{"formula": "Al0.25Ga0.75N/GaN(0001) with the Al0.25Ga0.75N coherently strained to the substrate", "case": "Al atom (bonded to 4 N at 1.85 to 2.13 Å; 2.0 Å from the defect's centre; 3.3 Å into the Al0.25Ga0.75N from the interface at the Ga face (0001) of GaN) at interstitial H (charge +1; 5.3 Å into the Al0.25Ga0.75N from the interface at the Ga face (0001) of GaN) in a stack", "xc": "PBEsol ΔSCF on HSE06 geometries", "remark": "atoms' shifts narrowly missed their lab check; one small model of the interface; the alloy is an ordered stand-in; the frozen core made Al's shifts 12% off in test molecules", "core-level Al 2p binding-energy shift (relative to the same atom without the defect) [eV]": 0.88, "initial-state part of the Al 2p shift (relative to the same atom without the defect) [eV]": 0.94, "final-state (screening) part of the Al 2p shift (relative to the same atom without the defect) [eV]": -0.06}
{"formula": "first intermediate in the aqueous cleavage of the Si-O bond of Si(CF3)(OH)2-OSiH3 (a cluster model of a low-k film or a silane's monolayer) by HF", "case": "3 further explicit waters, etchant at 1 mol/L, associative path; at this point: adduct", "xc": "B3LYP-D4/C-PCM", "Si-O distance (bond to the leaving group) [Å]": 1.658, "Si-F distance (new bond) [Å]": 1.741, "angle between the new bond and the bond to the leaving group [degrees]": 91}
{"formula": "AlN(10-10) slab with each top Al terminated by a single NH2 and each top N by a single H", "case": "C atom (in C3H10AlN2O; bonded to H, O and 2 C) of the adsorbed product of the step N-AlMe(OiPr)* + N2H4 → N-Al(OiPr)(NHNH2)* + CH4 (earlier: AlMe2(OiPr) monomer binds at N-H and loses Me as CH4), coverage 1.08 × 10¹⁴ cm⁻²", "xc": "r2SCAN+rVV10", "remark": "the product may have lower forms", "bond length C-H [Å]": 1.11, "bond length C-O [Å]": 1.41, "bond length C-C [Å]": 1.53, "height above the adsorbate-free surface's top heavy atom [Å]": 2.2}
{"formula": "isolated slab with 6 metal-atom layers built from bulk P42/nmc Hf0.5Zr0.5O2 in the (001) orientation", "case": "indexed with a = 3.6 Å, b = 3.6 Å, c = 5.2 Å, alternating Hf/Zr planes, -1.5% in-plane biaxial strain, unpassivated", "xc": "one-shot HSE06 on r2SCAN+rVV10 orbitals and geometries", "remark": "not checked against measurements; it may have no barrier to the lower form; only metastable", "surface energy (mean of both faces, relative to the equally strained crystal) [J/m2]": 1.3, "energy relative to the bulk monoclinic (P21/c) phase without strain [meV per cation]": 478.8}
{"formula": "the gas-phase ion-pair formation e⁻ + Ti(vinyl)(NMe2)3 → Ti(vinyl)(NMe2)2⁺ + NMe2⁻ + e⁻", "xc": "B2GP-PLYP-D3(BJ)//ωB97X-D3(BJ)", "remark": "not checked against measurements", "thermochemical threshold energy at 0 K [eV]": 8.72}
{"formula": "polar o-HfO2 co-doped on the cation sublattice with La (6.25%) and Ta (6.25%)", "case": "+2% biaxially strained (001) film, disorder represented by a single Hf28La2Ta2O64 SQS, concerted polarization flip along the tetragonal pathway", "xc": "r2SCAN+rVV10", "remark": "the tetragonal structure is no minimum here, so the path may pass by others", "volume per cation site (at the transition state) [Å³]": 34.90, "calculated band gap (at the transition state) [eV]": 4.4}
{"formula": "aqueous Zr-O scission with H3PO4 as the etching species (Zr(OH)F2-OZr(OH)3 cluster for ZrO2)", "case": "microsolvated by 3 extra waters, 1 mol/L etchant, metal binds the entering ligand first", "xc": "LC-ωPBE-D3(BJ)/SMD//B3LYP-D4", "remark": "this method missed its lab check; the change with temperature is unreliable; the metal has fewer neighbors than in many solids, so may react far more easily than its film; the metal may hold too few waters; ωB97M-V's barriers on metals are below measured ones; forms with a further bridge, which can be much lower, were left out", "log10 of the Eyring rate per bond in s⁻¹ (80 °C, 1 mol/L of etchant)": 5.4, "log10 of the Eyring rate per bond in s⁻¹ (160 °C, 1 mol/L of etchant)": 6.7}
{"formula": "α-cristobalite SiO2(101) with a single-silanol density of 4.9 nm⁻²", "case": "reaction O-BF2* + H2O → O-BF(OH)* + HF (co-reactant's ligand exchange; following O-H* + BF3 → O-BF2* + HF; the grafted B is bonded to one O of the surface), in-plane supercell area of 1.63 nm²", "xc": "rev-vdW-DF2//r2SCAN+rVV10", "remark": "r2SCAN+rVV10 missed its lab check on barriers", "activation barrier (from the adsorbed state) [eV]": 0.72, "transition-state energy (relative to the separated reactants) [eV]": -0.14, "reverse barrier (from the adsorbed products) [eV]": 0.28, "overall barrier (largest rise from any state to a later one, desorption included) [eV]": 0.91}
{"formula": "reaction ZrCpCl3* + Si* → ZrCpCl2* + SiCl* on Si-terminated ZrSi2(021) (axes c < a < b)", "xc": "harmonic transition-state theory on r2SCAN+rVV10//rev-vdW-DF2", "remark": "the same calculation in rev-vdW-DF2 missed its lab check on barriers", "log10 of the forward rate constant in s⁻¹ (200 °C, per site at unit coverages)": 5.9, "log10 of the forward rate constant in s⁻¹ (300 °C, per site at unit coverages)": 7.0, "log10 of the forward rate constant in s⁻¹ (400 °C, per site at unit coverages)": 7.8, "log10 of the backward rate constant in s⁻¹ (300 °C, per site at unit coverages)": 1.1}
{"formula": "C dangling bond (backed by three C, a C on a Si site of the top layer) with Sb in place of the C near the interface of SiO2 on the polar faces of 4H-SiC (model 4)", "case": "interface 1 (SiO2 on the silicon face, (0001), of 4H-SiC), 1.1 Å into the 4H-SiC", "xc": "HISS", "remark": "one site in one model; one charge is only metastable; the same calculation in HSE06 missed its lab check", "transition level above valence band of 4H-SiC (+2/+1) [eV]": -0.70}
{"formula": "GaN", "sg": "F-43m", "case": "in tension along [111], other stresses relaxed", "xc": "r2SCAN meta-GGA", "shortest Ga-N distance (among the unstrained crystal's neighbours, at the highest stress) [Å]": 1.96, "longest Ga-N distance (among the unstrained crystal's neighbours, at the highest stress) [Å]": 2.23}
{"formula": "uncovered (110) face of copper", "case": "band of the rock of CH3 bonded to N (the highest in wavenumber of 4 such; one mode per cell) at the reacting site after the step SiMe3(NMe2) → SiMe3* + NMe2*, in-plane cell area of 1.1 nm²", "xc": "DFT (PBEsol)", "remark": "such values missed their lab check in r2SCAN+rVV10; the product may have lower forms", "harmonic wavenumber [cm-1]": 1177}
{"formula": "W-site Na in amorphous W36Si14N50", "case": "averaged over sites", "xc": "r2SCAN meta-GGA", "remark": "a learned potential made the glass", "Bader charge of Na [e]": 0.81, "Bader volume of Na [Å³]": 7.0, "magnetic moment of Na [μB]": 0, "distance from Na to its nearest atom [Å]": 2.19}
{"formula": "bixbyite In2O3", "sg": "Ia-3", "case": "Y on In's site, on the In site with 6 O neighbours at a mean 2.19 Å, net spin 1 μB at charge +1 and 0 μB at charge 0", "xc": "HSE06 hybrid DFT", "remark": "from an extrapolated curve; such values missed their lab check", "relaxation energy (charge +1, from the geometry of charge 0) [eV]": 0.82, "Huang Rhys factor (charge +1, from the geometry of charge 0)": 28}
{"formula": "amorphous In-Ga-Zn-O (In:Ga:Zn = 4:1:1)", "case": "O atom (neighbours In at 2.03 Å (which has 4 O), Zn at 2.07 Å (5 O), In at 2.08 Å (5 O); 2.81 Å from the defect) at an O vacancy (charge 0; the missing O was bonded to 4 In; nearest metals In at 2.0 Å, In at 2.1 Å, In at 2.5 Å, In at 2.7 Å and Ga at 3.4 Å)", "xc": "r2SCAN with a full core hole", "remark": "such values missed their lab check; a learned potential made the glass", "shift of the onset of the O K-edge absorption (relative to the same atom without the defect) [eV]": -0.52, "shift of the centroid of the O K-edge absorption (relative to the same atom without the defect) [eV]": -0.05}
{"formula": "loss of one I atom from adsorbed NiI2 to the surface, forming NiI* and I*, on Al-terminated Ni2Al3(10-11)", "xc": "harmonic transition-state theory on r2SCAN+rVV10//rev-vdW-DF2", "remark": "the same calculation in rev-vdW-DF2 missed its lab check on barriers", "log10 of the forward rate constant in s⁻¹ (200 °C)": 10.4, "log10 of the forward rate constant in s⁻¹ (300 °C)": 10.8, "log10 of the forward rate constant in s⁻¹ (400 °C)": 11.0, "log10 of the backward rate constant in s⁻¹ (300 °C, per site at unit coverages)": 10.8}
{"formula": "reaction AlCl* → Al* + Cl* on Al/Rh-terminated RhAl(110) precovered with 4.9 AlCl per nm²", "case": "in-plane cell area 1.01 nm²", "xc": "r2SCAN+rVV10//rev-vdW-DF2", "remark": "the same calculation in rev-vdW-DF2 missed its lab check on clean surfaces' barriers; an adsorbed state may be short-lived; the barrier may be too high, as the path starts above the reactants' lowest state", "reverse activation barrier from the separately adsorbed products [eV]": 0.49}
{"formula": "aminated monoclinic HfO2(001), with 3.8 bridging NH2 and 3.8 bridging OH per nm²", "case": "band of the N-H stretch of weakly hydrogen-bonded NH bonded to two Hf and Si (one mode per cell) at the reacting site after the step N-H* + SiMe3(NMe2) → N-SiMe3* + HNMe2, 1.1 nm² cell", "xc": "DFT (PBEsol)", "remark": "the product may have lower forms", "mean length of the stretching bonds [Å]": 1.036}
{"formula": "amorphous In-Ga-Zn-O (In:Ga:Zn = 2:1:2)", "case": "In atom (with a share of the trapped electrons; neighbours O at 2.15, 2.19, 2.20 and 2.57 Å; nearest metal In at 2.93 Å; 1.46 Å from the defect) at an O vacancy (charge 0; the missing O was bonded to 2 In and 1 Ga; nearest metals In at 1.5 Å, In at 2.0 Å, Ga at 2.1 Å, Ga at 3.2 Å and Zn at 3.4 Å)", "xc": "r2SCAN ΔSCF", "remark": "not checked against measurements; a learned potential made the glass", "core-level In 3d binding-energy shift (relative to its element's mean in the defect-free film) [eV]": -0.25}
{"formula": "S vacancy with added F near the interface of amorphous HfO2 on monolayer MoS2", "case": "1.5 Å from interface 1 in monolayer MoS2", "xc": "TASK", "remark": "one site in one model; one charge is only metastable; the same calculation in HSE06 missed its lab check", "transition level above valence band of monolayer MoS2 (0/-1) [eV]": 2.02, "transition level above valence band of monolayer MoS2 (-1/-2) [eV]": 2.45}
{"formula": "fluorinated ZnO(10-10) surface of wurtzite, 11.9 F per nm²", "case": "F atom (bonded to Zn of the surface) of reacted ClF3 (split into ClF2 (on O and Zn) and F (on Zn)), coverage 0.75 × 10¹⁴ cm⁻²", "xc": "PBEsol ΔSCF on r2SCAN+rVV10 geometries", "remark": "not checked against measurements; the surface is metastable, as it has a lower form; other products may be lower", "core-level F 1s binding-energy shift (relative to F bonded to Cl in gaseous ClF3, a mean over 3 such atoms) [eV]": -3.02}
{"formula": "one B atom on free-standing monolayer 1H-WS2 with one S vacancy in the upper face", "xc": "rev-vdW-DF2 on r2SCAN+rVV10 geometries", "remark": "barely checked against measurements", "binding energy (at its deepest site, against the free atom, positive if bound) [eV]": 5.05, "energy relative to an adatom on the pristine sheet (at its deepest site) [eV]": -3.02}
{"formula": "the gas-phase silylation PtCl2(CO)2 + SiHCl3 → Pt(SiCl3)Cl(CO)2 + HCl", "xc": "transition-state theory with Eckart tunneling on CCSD(T)//ωB97X-D3(BJ)", "remark": "not checked against measurements; a lower saddle may exist; its basis overbinds saddles with such heavy atoms, so the barrier is probably too low", "log10 of the rate constant in cm³ molecule⁻¹ s⁻¹ (100 °C, high-pressure limit)": -32.8, "log10 of the rate constant in cm³ molecule⁻¹ s⁻¹ (200 °C, high-pressure limit)": -29.1, "log10 of the rate constant in cm³ molecule⁻¹ s⁻¹ (300 °C, high-pressure limit)": -26.7, "log10 of the rate constant in cm³ molecule⁻¹ s⁻¹ (400 °C, high-pressure limit)": -25.0}
{"formula": "vapor-phase conversion of HfCl4 and BBr3 into HfBrCl3 and BBr2Cl by exchange of ligands", "xc": "PBE0-D3(BJ)//ωB97X-D3(BJ)", "remark": "not checked against measurements", "reaction enthalpy at 298 K [kJ/mol]": -9.8}
{"formula": "H-terminated Si(001)-(2×1) with rebonded SB steps", "case": "reaction SiH3(g) + H* → SiH4(g) (abstraction by a radical) at a surface Si atom that is rebonded to a step, A = 4.73 nm² per surface cell", "xc": "HSE06-D3(BJ)//r2SCAN+rVV10", "remark": "not checked against measurements; the surface has already gained unpaired spins", "adsorption energy before reaction (negative if bound) [eV]": -0.83}
{"formula": "ZnF2 (110)", "case": "ligand transfer F* + SiCl3(CH3) → Cl* + SiFCl2(CH3), which hands Cl to a top Zn atom (originally bonded to 5 F), surface area of 1.65 nm² per cell", "xc": "rev-vdW-DF2//r2SCAN+rVV10", "remark": "r2SCAN+rVV10 missed its lab check on barriers", "activation barrier (from the adsorbed state) [eV]": 0.73, "transition-state energy (relative to the separated reactants) [eV]": -0.07, "reverse barrier (from the adsorbed products) [eV]": 0.91}
{"formula": "gas-phase abstraction Ru(C6H6)(chd) + Br → Ru(cyclo[CH2CHCHCHCHCH])(C6H6) + HBr", "case": "chd: 1,3-cyclohexadiene", "xc": "PW6B95-D3(BJ)//ωB97X-D3(BJ)", "remark": "the same calculation in ωB97M-V missed its lab check on activation energies; the saddle lies below the separated products", "activation enthalpy at 298 K (from separated reactants, doublet path) [kJ/mol]": -40.1}
{"formula": "bare hex-La2O3(0001)", "case": "ordered monolayer of the sulfonic acid C18H38O3S (R-SO3H → RSO3* + H*, R = octadecyl, H* on a surface anion), 3.74 molecules per square nanometre, with 2 in the computational cell", "xc": "rev-vdW-DF2", "remark": "includes a rearrangement of the surface", "number of gauche bonds in the tails [per cell]": 0, "mean number of bonds to the surface [per molecule]": 4, "mean bond length from the molecule's O to the surface's La [Å]": 2.80}
{"formula": "surface reaction CHCHCHCHCHCHO* + O* ⟶ CHCHCCHCHCHO* + OH* on the Rh(100) slab", "xc": "r2SCAN+rVV10//rev-vdW-DF2", "remark": "the same calculation in rev-vdW-DF2 missed its lab check", "activation barrier from the separately adsorbed reactants [eV]": 1.61}
{"formula": "gas-phase reaction Al(C2H5)2Cl + HCl → Al(C2H5)Cl2 + C2H6", "xc": "PW6B95-D3(BJ)//ωB97X-D3(BJ)", "reaction enthalpy at 298 K [kJ/mol]": -169.1}
{"formula": "m-ZrO2", "case": "Rh dopant on a Zr site, charge -2, spin 1/2, about C1 symmetry, nucleus: O with 3 Zr at 2.08 to 2.15 Å, 2.85 Å from the atom with the most spin", "xc": "PBEsol on HSE06 geometries", "remark": "this charge is never the stable one", "isotropic ¹⁷O hyperfine coupling a [MHz]": -3.99, "axial ¹⁷O hyperfine coupling b (A∥ = a + 2b) [MHz]": -1.07, "quadrupole coupling eQVzz/h of ¹⁷O [MHz]": 1.76, "net spin on the atom (in its Voronoi cell) [electrons]": 0.006}
{"formula": "4H-SiC", "case": "complex formed by an O dopant on a C site and a S dopant on a C site, lowest-energy structure taken separately for each charge", "xc": "HSE06 hybrid DFT", "remark": "not checked against measurements", "relaxation volume (charge +1, Fermi level at the valence band top) [Å³]": 11.3, "relaxation volume (charge +1, Fermi level at the conduction band bottom) [Å³]": 11.6, "slope of the formation energy with tensile biaxial strain in the (001) plane (charge +1, Fermi level at the valence band top) [meV/%]": -346, "slope of the formation energy with tensile strain under uniaxial stress along [100] (charge +1, Fermi level at the valence band top, minimum over orientations) [meV/%]": -250, "slope of the formation energy with tensile strain under uniaxial stress along [100] (charge +1, Fermi level at the valence band top, maximum over orientations) [meV/%]": -56}